Computed values

1. tetragonal HfPd$_{5}$Al (space group P4/mmm, #123), cadmium-for-palladium substitution (Cd$_{Pd}$) (12-fold site), 1 in 20: mBEEF (remark: doubtful: it includes the strain energy of another functional's geometry) substitution energy 1.01 eV
2. rhombohedral MgScAu$_{4}$Zn$_{2}$ (space group R$\bar{3}$m, #166), neutral antisite gold on the zinc sublattice (Au$_{Zn}$), 32-atom cell, from the pure elements: GGA-PBEsol formation energy -0.11 eV